Calculated properties

At the r2SCAN level, Ga2AlPTe3 [Cm, monoclinic] shows a ΔE_f of -0.44 eV/atom.
According to N12, Rh7Ni5 [Pmm2, orthorhombic] (remark: doubtful: it includes the strain energy of another functional's geometry) has a ΔE_f of 0.05 eV/atom.
At the r2SCAN+D3(BJ) level, HfSn2SSe5 [P3m1] shows a ΔE_f of -0.86 eV/atom.
At the PET-OMat-S (machine-learned potential) level, CuHg2GaSe3S [Cm, monoclinic] shows a ΔE_f of -0.32 eV/atom.
At the SevenNet-0 (machine-learned potential) level, RbGeBi [P6_3mc, hexagonal] shows a ΔE_f of -0.18 eV/atom.
According to RPA@r2SCAN, C15 Laves phase TaV2 has a ΔE_f of -0.10 eV/atom.
At the HSE06 level, RaIrNiSe6 [P-6m2, hexagonal] (remark: doubtful: it includes the strain energy of another functional's geometry) shows a ΔE_f of -0.46 eV/atom.
According to MS2, Ti2MnIn [P4/mmm, tetragonal] has a ΔE_f of -0.32 eV/atom.
At the r2SCAN+D3(BJ) level, SeOCl2 [Pca21] shows a ΔE_f of -0.59 eV/atom.
According to rev-vdW-DF2, Hf5FeAg4 [P4/mmm] (remark: doubtful: it includes the strain energy of another functional's geometry) has a ΔE_f of -0.05 eV/atom.
At the WC level, LaZnPO [R-3m, rhombohedral] (remark: doubtful: it includes the strain energy of another functional's geometry) shows a ΔE_f of -1.99 eV/atom.
At the BEEF-vdW level, K2LaRuO6 [Fm-3m] shows a ΔE_f of -1.80 eV/atom.
According to r2SCAN, Sn2CuTe2F2 [P-4m2, tetragonal] has a ΔE_f of -0.98 eV/atom.
According to r2SCAN, Co2Ni12CuAg [Cmmm, orthorhombic] has a ΔE_f of 0.09 eV/atom.
According to PBEsol, VCr2InB4 [Pmmm] has a ΔE_f of -0.45 eV/atom.
At the PET-OMat-S (machine-learned potential) level, Zr2Fe2Ir4CoNi3Ga4 [Fmm2, orthorhombic] shows a ΔE_f of -0.44 eV/atom.